We ran r2SCAN meta-GGA on PtAgCuAl in Pmmm (+1% uniaxial strain along [010]) and found that its density of states N(E) averaged over approximately EF ± 0.2 eV is 0.338 states/eV per atom, its ⟨vF⟩ is 7.818 10⁵ m/s, its strain energy is 0.219 meV per atom and its tension-positive uniaxial stress is 0.627 GPa.
When ordered Sn0.3Ge0.4Si0.3 in Cm (-3% biaxial strain in the (001) plane, other dimensions held) is calculated with r2SCAN meta-GGA, the density of states N(E) averaged over approximately EF ± 0.2 eV is 0.067 states/eV per atom, the strain energy is 24.67 meV per atom and the ⟨σ∥⟩ (tension positive) is -5.411 GPa.
When Mn2FeGe in Ama2 (-3% uniaxial strain along [001]) is calculated with DFT (PBE), the density of states N(E) averaged over approximately EF ± 0.2 eV is 0.760 states/eV per atom, the spin polarisation near the Fermi level is 10.27 %, the highest spin magnetic moment among all atomic sites is 1.721 Bohr magnetons, the strain energy is 9.315 meV per atom and the tension-positive uniaxial stress is -8.756 GPa.
When rock-salt SnP in Fm-3m is calculated with DFT (PBEsol) (remark: doubtful), the density of states N(E) averaged over approximately EF ± 0.2 eV is 0.328 states/eV per atom.
We ran optB88-vdW on Hf2TiVN4 in P4mm and found that its density of states N(E) averaged over approximately EF ± 0.2 eV is 0.517 states/eV per atom.
When GeScSbTe4 in R3m (-0.8% biaxial strain in the (0001) plane) is calculated with DFT-LDA (remark: doubtful), the density of states N(E) averaged over approximately EF ± 0.2 eV is 0.102 states/eV per atom.
We ran r2SCAN meta-GGA on CaF2-type CoSi2 (-0.75% biaxial strain in the (001) plane) and found that its density of states N(E) averaged over approximately EF ± 0.2 eV is 0.328 states/eV per atom and its ⟨vF⟩ is 7.805 10⁵ m/s.
When ordered In0.5Al0.5Te in R-3m (-1.2% uniaxial strain along [11-20]) is calculated with DFT (PBEsol), the density of states N(E) averaged over approximately EF ± 0.2 eV is 0.235 states/eV per atom, the ⟨vF⟩ is 7.015 10⁵ m/s, the strain energy is 0.568 meV per atom and the tension-positive uniaxial stress is -0.484 GPa.
When PtSi in Pmmn is calculated with r2SCAN meta-GGA, the density of states N(E) averaged over approximately EF ± 0.2 eV is 0.122 states/eV per atom.
When HfMoN2 in P-3m1 is calculated with DFT (PBEsol) (remark: doubtful), the density of states N(E) averaged over approximately EF ± 0.2 eV is 0.254 states/eV per atom.
We ran AM05 on Li2InPb in Fm-3m (remark: doubtful) and found that its density of states N(E) averaged over approximately EF ± 0.2 eV is 0.367 states/eV per atom and its ⟨vF⟩ is 10.78 10⁵ m/s.
We ran DFT (PBE) on BaSnO2S in P4/mmm (at 8 GPa) (remark: doubtful) and found that its density of states N(E) averaged over approximately EF ± 0.2 eV is 0.054 states/eV per atom.